Computed values

Within DFT-PBEsol, Zn2MgCaSe4 (P1, No. 1) is found to have an orientationally averaged effective hole mass (harmonic average) of 0.387 m0 and an energy relative to the Amm2 ordering of -10.79 meV per atom. Within vdW-DF-cx, SbIn3S6 (P2_1/m, No. 11) is found to have an orientationally averaged effective hole mass (harmonic average) of 2.858 m0. Within DFT-PBEsol, alpha-quartz GeO2 (uniaxial strain ∥ [0001]: -3%) (remark: doubtful) is found to have an orientationally averaged effective hole mass (harmonic average) of 3.803 m0. Within optB88-vdW, Sn2Pb4S3Se3 (Cm, No. 8) is found to have an orientationally averaged effective hole mass (harmonic average) of 0.170 m0. ordered Hf0.5Ti0.5S2 (C2/m, No. 12) was studied in rev-vdW-DF2 (remark: doubtful: the gap is so narrow that the bands may be inverted), where its orientationally averaged effective hole mass (harmonic average) equals 0.321 m0. Within DFT-PBEsol, TiSSe (I212121) (+2% uniaxial strain along [010], other dimensions held) is found to have an orientationally averaged effective hole mass (harmonic average) of 0.804 m0, a strain energy of 0.237 meV per atom and a uniaxial stress (tension positive) of 0.357 GPa. Pb3Ge5Se2Te6 (Cm) (+1% uniaxial strain along [100], other dimensions held) was studied in DFT-PBEsol (remark: doubtful: the gap is so narrow that the bands may be inverted), where its orientationally averaged effective hole mass (harmonic average) equals 0.122 m0. Within HSE12s, LuHOSe (P21/m) (remark: doubtful) is found to have an orientationally averaged effective hole mass (harmonic average) of 0.723 m0.